HSE06-D3(BJ) on r2SCAN+rVV10 geometries predicts that one H2 molecule on free-standing graphene with a six-atom hole (one ring) whose 6 rim atoms are replaced by N (remark: r2SCAN+rVV10 missed its lab check on the few such cases measured; the molecule can also react with the sheet; partly strain, at r2SCAN+rVV10's lattice constant) has a permeation transition-state energy relative to the gas phase of 0.079 eV and a diffusion barrier through the sheet, starting from the physisorption site of 0.181 eV.